In the lab, unstrained MnCl2 (R-3m) shows a highest zone-centre phonon of 234.5 cm⁻¹ (298 K, A1g mode, Raman). At the DFT-LDA level, trigonal MnCl₂ (P3̄m1) (constrained to the NiCl₂ lattice) (remark: without LO-TO splitting) shows a highest-frequency Γ mode without LO–TO splitting of 306 cm⁻¹.